DFT results

1. calcium mercury oxide (CaHgO2) (space group P63/mmc, #194): LAK mean atomic volume 18 Å³/atom